Compound	Space group	System	Functional	Result
Ba4 Ge1 P1	P4/mmm	+3.6% [110]/[001] shear strain	r²SCAN+SOC	near-Fermi-level density of states (DOS, window half-width ≈ 0.2 eV) 0.627 states/eV per atom; energy relative to the unstrained structure 1.188 meV per atom; τ 0.265 GPa
zirconium niobium carbide (ZrNb2C2)	Immm	-	HISS+SOC	near-Fermi-level density of states (DOS, window half-width ≈ 0.2 eV) 0.238 states/eV per atom